r2SCAN meta-GGA run on GeMnO4Zn (space group No. 62) finished: net magnetization = 0.00 μB per atom
MS2 run on iron(II) oxide (space group No. 225) finished: net magnetization = 2.00 μB per atom
RPBE run on HfCoNiSi2 (hafnium cobalt nickel silicide) (space group No. 119), +1.2% equibiaxial strain in (110) finished: net magnetization = 0.14 μB per atom
DFT (PBE) run on RuV3O8 (ruthenium vanadium oxide) (space group No. 65) (remark: doubtful) finished: net magnetization = 0.07 μB per atom
DFT (PBE) run on L12 NiPt3 (space group No. 221), -3.6% equibiaxial strain in (110) finished: net magnetization = 0.00 μB per atom
DFT (PBE) run on Rh-Co-Ni compound RhCo2Ni (space group No. 156) finished: net magnetization = 1.18 μB per atom
DFT (PBE) run on manganese arsenide (space group No. 194), in the unit cell of MnSb finished: net magnetization = 1.76 μB per atom [measured: unstrained MnAs (P63/mmc): saturation moment per atom 1.65 μB (0 K, absolute saturation)]
PW91 run on Co-Ni-Al compound Co2Ni2Al3 (space group No. 166), +1.2% equibiaxial strain in (0001) finished: net magnetization = 0.44 μB per atom
DFT-LDA run on neodymium monoselenide (space group No. 225), in the unit cell of NdTe finished: net magnetization = 1.96 μB per atom
AM05 run on PdPtMn2 (space group F-43m) (remark: not the ground state) finished: net magnetization = 1.96 μB per atom
r2SCAN meta-GGA run on CuCrTiS4 (copper chromium titanium sulfide) (space group No. 74), -0.5% equibiaxial strain in (100) finished: net magnetization = 0.43 μB per atom
PBE+U run on GdMnCu4Pb (space group Pnma) finished: net magnetization = 0.51 μB per atom
DFT-LDA run on LiMoPO5 (space group Pnma), -0.5% biaxial strain in the (100) plane finished: net magnetization = 0.21 μB per atom
DFT-LDA run on CdNi2O4 (cadmium nickel oxide) (space group No. 227) finished: net magnetization = 0.26 μB per atom
PBE+U run on CdCoV2O7 (space group Ima2) finished: net magnetization = 0.00 μB per atom
AM05 run on barium iron niobate (space group No. 123), -3% equibiaxial strain in (110) (remark: not the ground state) finished: net magnetization = 0.36 μB per atom
PBE+U run on GdCr4Cu3O12 (gadolinium chromium copper oxide) (space group No. 71) finished: net magnetization = 0.35 μB per atom
r2SCAN meta-GGA run on B2CrO6Pt (space group No. 148) finished: net magnetization = 0.00 μB per atom
DFT (PBEsol) run on BrClFe, 2D sheet finished: net magnetization = 1.33 μB per atom
SCAN run on YbReMnSb2 (ytterbium rhenium manganese antimonide) (space group No. 156), [0001] axis strained uniaxially by -1.5% (remark: 4f moments left out) finished: net magnetization = 0.57 μB per atom
DFT (PBEsol) run on Ti-Fe compound Ti3Fe5 (space group No. 229), -1% equibiaxial strain in (001) finished: net magnetization = 0.53 μB per atom
PBE+U run on Sr2VGaO5 (strontium vanadium gallium oxide) (space group No. 46) finished: net magnetization = 0.00 μB per atom
DFT (PBEsol) run on Fe2Co5Cu3 (space group P3m1) finished: net magnetization = 1.21 μB per atom
DFT (PBEsol) run on Mn-Fe-Pd-Ni compound Mn2FePdNi12 (space group No. 47) finished: net magnetization = 1.01 μB per atom